DFT results

When a neutral Ag vacancy in AgCu7 (Cmmm) (32-atom cell, Cu-rich) is calculated with r2SCAN, the ΔEf is 1.45 eV.
We ran r2SCAN on a neutral V_Zn center in orthorhombic ZnCu3Ca2 (Fmmm, no. 69) (relative to the pure elements, supercell of 36 atoms) and found that its ΔEf is 0.90 eV.
We ran optB86b-vdW on a neutral Sb_Mg center in tetragonal Mg4KSb3 (P4/mmm, no. 123) (relative to the pure elements, supercell of 32 atoms) (remark: doubtful: it includes the strain energy of another functional's geometry) and found that its ΔEf is 1.76 eV.
We ran SG4 on a neutral H interstitial in Sr2MgIr4Ge3 (P-4m2) (30-atom cell, from the pure elements) (remark: doubtful: it includes the strain energy of another functional's geometry) and found that its ΔEf is -0.06 eV.
We ran HSE06 on a neutral In vacancy (site 1 of 2) in In3GaN2As2 (Amm2) (32-atom cell, from the pure elements) (remark: doubtful: it includes the strain energy of another functional's geometry) and found that its ΔEf is 3.43 eV.
When a neutral V_Ga center (site 1 of 2) in monoclinic AlGa4InSb6 (P2, no. 3) (relative to the pure elements, supercell of 24 atoms) is calculated with r2SCAN (remark: doubtful: the k-mesh, or the interpolation on it, may be too coarse), the ΔEf is 2.27 eV.
When a neutral Ge_P center in tetragonal Fe2YGeP (I4mm, no. 107) (relative to the pure elements, supercell of 25 atoms) is calculated with vdW-DF-cx (remark: doubtful: it includes the strain energy of another functional's geometry), the ΔEf is 1.69 eV.
We ran SevenNet-0 (machine-learned potential) on a neutral V_Ti center (13-fold site) in monoclinic TaTi3C (C2/m, no. 12) (relative to the pure elements, supercell of 30 atoms) and found that its ΔEf is 3.00 eV.
When a neutral Cu interstitial in MgPb7Se8 (P-1) (32-atom cell, from the pure elements) is calculated with r2SCAN, the ΔEf is 1.60 eV.
When a neutral Cu_Sc center in cubic CuNi4Sc (F-43m, no. 216) (relative to the pure elements, supercell of 24 atoms) is calculated with HSE06 (remark: doubtful: it includes the strain energy of another functional's geometry), the ΔEf is 3.53 eV.
We ran PBEsol on a neutral V_La center in tetragonal Rh4MnLa2Ge3 (P-4m2, no. 115) (relative to the pure elements, supercell of 30 atoms) (remark: not the ground state) and found that its ΔEf is 4.32 eV.
When a neutral Pb-on-Fe antisite (site 2 of 2) in PbFe2P4O14 (P-1) (42-atom cell, from the pure elements) is calculated with PBEsol (remark: not the ground state), the ΔEf is 1.68 eV.
We ran r2SCAN on a neutral Vac_Zn center in tetragonal ZnPt9V2 (P4/mmm, no. 123) (relative to the pure elements, supercell of 48 atoms) and found that its ΔEf is 2.10 eV.
When a neutral V_La center (site 2 of 2) in tetragonal AlLa5Se8 (I-4, no. 82) (relative to the pure elements, supercell of 28 atoms) is calculated with SevenNet-0 (machine-learned potential), the ΔEf is 2.34 eV.
When a neutral W vacancy (site 1 of 3) in W3MoS3Te5 (P1) (24-atom cell, from the pure elements) is calculated with rVV10, the ΔEf is 2.25 eV.
When a neutral V_Ni center in trigonal Ni2TiSi6 (P-3m1, no. 164) (relative to the pure elements, supercell of 36 atoms) is calculated with r2SCAN, the ΔEf is 2.40 eV.
We ran MACE-MPA-0 (machine-learned potential) on a neutral V_Mg center (next to 4 Mg and 4 Sc) in cubic ZnScMg2 (F-43m, no. 216) (relative to the pure elements, supercell of 32 atoms) and found that its ΔEf is 0.03 eV.
We ran r2SCAN on a neutral V_Pt center (site 1 of 3) in tetragonal AgPt5 (P4/mmm, no. 123) (platinum-rich, 24 atoms/cell) and found that its ΔEf is 0.43 eV.
When a neutral O vacancy (site 5 of 5) in MgCdZn3O5 (Cm) (30-atom cell, from the pure elements) is calculated with PBEsol, the ΔEf is 3.08 eV.
We ran HSE06 on a neutral Sn-on-In antisite (site 3 of 4) in In9SnBi2 (P4/mmm) (24-atom cell, from the pure elements) (remark: doubtful: it includes the strain energy of another functional's geometry) and found that its ΔEf is 0.19 eV.
When a neutral Ca vacancy in NaCaCoH6 (F-43m) (36-atom cell, from the pure elements) is calculated with r2SCAN, the ΔEf is 7.50 eV.
When a neutral V_Ge center (site 2 of 4) in monoclinic Mn2Y3Ge7 (P2/m, no. 10) (relative to the pure elements, supercell of 24 atoms) is calculated with PBEsol (remark: doubtful), the ΔEf is 2.56 eV.
When a neutral Au_Al center (8-fold site) in triclinic Al3Au8La3 (P-1, no. 2) (relative to the pure elements, supercell of 28 atoms) is calculated with vdW-DF2 (remark: doubtful: it includes the strain energy of another functional's geometry), the ΔEf is 1.35 eV.
When a neutral V_S center (site 7 of 8) in monoclinic Zn5Hg3S8 (Pm, no. 6) (relative to the pure elements, supercell of 32 atoms) is calculated with PBEsol, the ΔEf is 2.30 eV.